Calculated properties

SrSn₄Se₃S₂ in Immm by r2SCAN meta-GGA -> atomic volume 27.0 Å^3/atom
Pd₅In₇ in I4mm by r2SCAN meta-GGA (remark: without LO-TO splitting) -> highest Γ-point phonon frequency 199 1/cm
In₂GaAlP₄ in I4̄2m by DFT (PBEsol) -> frequency of the lowest Γ-point optical mode (negative values denote imaginary frequencies) 83.50 1/cm, mean κ_lat (T = 300 K) 36.22 W/m-K, phonon thermal conductivity κ_ph in the plane normal to c at 300 K 37.94 W/m-K, lattice thermal conductivity parallel to c (300 K) 32.76 W/m-K, orientation-averaged phonon thermal conductivity at 300 K for isotopically pure material 36.61 W/m-K
Pb₃SeTe₂ in Immm by HSE06 hybrid DFT -> frequency of the lowest Γ-point optical mode (negative values denote imaginary frequencies) -48.92 1/cm
CsTlSe in C2/m by PET-OMat-S (machine-learned potential) -> formation energy per atom -0.79 eV per atom
NbMoRuPt in Ama2 by r2SCAN meta-GGA -> N(E) within ~0.2 eV of E_F 0.895 states/eV per atom
RbAgCdTe₂ in I4̄m2 by DFT (PBEsol) -> formation energy per atom -0.54 eV per atom
Ba₂Tl₂O₅ in Ima2 by PET-MAD-S 1.6 (machine-learned potential) -> frequency of the lowest Γ-point optical mode (negative values denote imaginary frequencies) -56.54 1/cm
Zr₂PtPd in Amm2 by HSE06 hybrid DFT -> atomic volume 18.9 Å^3/atom
MoN (molybdenum mononitride) in P6₃/mmc, biaxial ε_∥ = +2.4%, (112̄0) plane by r2SCAN+SOC -> N(E) within ~0.2 eV of E_F 0.375 states/eV per atom, strain-induced change in total energy 27.15 meV atom⁻¹, half-trace of the in-plane stress tensor (compression negative) 17.41 GPa
Ba₂Lu₂O₅ in P4/mmm, ε_biax = +3% in the (001) plane, all other strains zero by DSH+SOC -> computed E_gap 4.66 eV
RuAu in P-3m1 by DFT-LDA -> N(E) within ~0.2 eV of E_F 0.756 states/eV per atom, avg. Fermi velocity v_F 4.831 10⁵ m/s
AuSeH in P1̄ by rVV10 (remark: doubtful: it relaxed to a cell whose proportions differ from the given one's by over 8%) -> atomic volume 21.3 Å^3/atom
ZrTi₅W₂Zn₄ in I4/mmm by AM05 (remark: doubtful: it includes the strain energy of another functional's geometry) -> formation energy per atom -0.17 eV per atom
L12 VPd₃, biaxial ε_∥ = +2.4%, (111) plane by r2SCAN meta-GGA (remark: not the ground state; doubtful) -> N(E) within ~0.2 eV of E_F 0.884 states/eV per atom, avg. Fermi velocity v_F 2.992 10⁵ m/s, spin polarization around the Fermi energy 52.08 %
YGaAl₂N₄ in Pmm2, ε_[010] = +2.4%, uniaxial by HSE06 hybrid DFT -> atomic volume 12.3 Å^3/atom